Simulation summary

r2SCAN run on Sr2MnBr6 (R-3) finished: maximum atom-resolved spin moment = 4.513 Bohr magnetons
r2SCAN run on BaGe3Te4 (Pm), +1.5% biaxial strain in the (100) plane, other dimensions held finished: reciprocal of the direction-averaged inverse hole effective mass = 0.499 m_e, E_strain = 2.740 meV/atom, average in-plane stress (σxx + σyy)/2 (tensile > 0) = 0.938 GPa
LDA run on MgPt2Ga (Fm-3m) finished: density of electronic states g(E) within roughly 0.2 eV on either side of the Fermi level = 0.434 states/eV per atom, Fermi-surface average of vF = 7.811 10⁵ m/s
vdW-DF run on potassium gallium disulfide (KGaS2) (C2) finished: calculated minimum direct band gap = 3.202 eV
PBEsol run on Rh2VAl (Fm-3m) finished: E_form = -0.64 eV/atom
PBEsol run on Nb3VMoC5 (Cm) finished: E_form = -0.45 eV/atom
rVV10 run on La2SnBr2 (R-3m), -1% biaxial strain in the (0001) plane finished: volume per atom = 35.7 A^3/atom
HSE06 run on PbCrF4 (C2/m) (remark: doubtful: it includes the strain energy of another functional's geometry) finished: E_form = -2.61 eV/atom
EAM (force field) run on Ag4Ni5 (I4/mmm) finished: minimum optical phonon frequency ω_min at the Γ point (imaginary modes negative) = 53.72 1/cm
PBEsol run on VIr3 (I4/mmm) finished: density of electronic states g(E) within roughly 0.2 eV on either side of the Fermi level = 0.740 states/eV per atom, Fermi-surface average of vF = 4.172 10⁵ m/s, Voigt–Reuss–Hill shear modulus = 213.5 GPa, polycrystalline Young's modulus (Hill) = 532.3 GPa, elastic stiffness coefficient c11 = 546.3 GPa, elastic stiffness coefficient c12 = 271.7 GPa
r2SCAN run on Y6As2Sb3Bi (C2/m), -1.5% biaxial strain in the (001) plane finished: lattice parameter a = 18.52 Å, cell length b = 4.243 Å, length of lattice vector c = 8.723 Å, crystallographic density Dx = 6.247 g/cm³, mean NN distance = 2.958 Å, minimum first-shell distance around As = 2.904 Å
HSE06 run on Cd2CoHgTe4 (Pmm2) finished: maximum atom-resolved spin moment = 2.516 Bohr magnetons
PET-MAD-S 1.6 (machine-learned potential) run on A15 Ta3Au finished: Voigt–Reuss–Hill shear modulus = 58.53 GPa, polycrystalline Young's modulus (Hill) = 157.6 GPa, elastic stiffness coefficient c11 = 310.1 GPa, elastic stiffness coefficient c12 = 100.9 GPa, elastic stiffness coefficient c44 = 38.85 GPa, VRH Poisson's ratio = 0.346
DD-RSH-CAM+SOC run on Pb2ZrO2Se2 (I4/mmm) finished: calculated band-gap energy = 1.48 eV
r2SCAN run on CsAu2P (I41/amd) finished: E_form = -0.51 eV/atom
optB88-vdW run on Pd2PtC2 (C2), -1.5% biaxial strain in the (010) plane finished: calculated band-gap energy = 0.00 eV
BEEF-vdW run on V3IrNi3Si5 (R3m) (remark: doubtful: it includes the strain energy of another functional's geometry) finished: E_form = -0.22 eV/atom
MACE-MPA-0 (machine-learned potential) run on ZrPtIn (P-62m) finished: minimum optical phonon frequency ω_min at the Γ point (imaginary modes negative) = 59.54 1/cm
r2SCAN+D3(BJ)-ATM run on La2Cu2AlGa5 (Amm2), +2.4% uniaxial strain along [001], other dimensions held finished: calculated band-gap energy = 0.00 eV
LDA run on TiAuAg (I4mm), on the lattice of ScAuAg finished: density of electronic states g(E) within roughly 0.2 eV on either side of the Fermi level = 0.823 states/eV per atom, Fermi-surface average of vF = 1.549 10⁵ m/s, spin polarization around the Fermi energy = 13.33 %, maximum atom-resolved spin moment = 0.188 Bohr magnetons
HISS run on Ta3MnO8 (Cm), on the lattice of V3MnO8 finished: maximum atom-resolved spin moment = 3.962 Bohr magnetons
r2SCAN+D3(BJ)-ATM run on C7H6ClN3O4S2 (P1) (remark: doubtful: the cell isn't fully relaxed) finished: electron band mass = 4.80 m_e
HSE06 run on InB3N4 (Amm2) finished: maximum distance from N to its first-shell neighbors = 1.503 Å
PBEsol run on Ga3B3As4P2 (P3m1) finished: E_form = 0.01 eV/atom
LDA run on C10H6F6N2O2 (P-1), at 4 GPa finished: reciprocal of the direction-averaged inverse hole effective mass = 2.633 m_e
r2SCAN run on Zn2LaAuTe4 (P2/m) (remark: doubtful: the cell's symmetry or starting geometry may have kept it from a lower structure) finished: volume per atom = 27.9 A^3/atom
HSE06 run on CMn2 (C2/m), spins parallel finished: total magnetic moment per atom = 1.85 μB/atom
r2SCAN run on GaB3NPAs2 (Cm) finished: E_form = -0.08 eV/atom
PBEsol run on Ag2MnSeO6 (R3), spins 120° spiral finished: mean NN distance = 1.940 Å
PBEsol run on strontium titanium oxide (SrTiO3) (I4/m), +1% biaxial strain in the (001) plane finished: lattice parameter a = 12.33 Å, length of lattice vector c = 3.701 Å, crystallographic density Dx = 4.330 g/cm³, mean NN distance = 1.935 Å, minimum first-shell distance around Ti = 1.794 Å, maximum distance from Ti to its first-shell neighbors = 1.928 Å; vs experiment: unstrained SrTiO3 (Pm-3m): density = 5.13 g/cm³ (synthetic)
r2SCAN run on strontium monoaluminate (SrAl2O4) (P21/m) finished: E_form = -3.32 eV/atom; vs experiment: SrAl2O4 (α, P21): formation enthalpy = -2338.9 kJ/mol (298 K)
r2SCAN run on VNb2Si2C5 (P3m1) finished: density of electronic states g(E) within roughly 0.2 eV on either side of the Fermi level = 0.526 states/eV per atom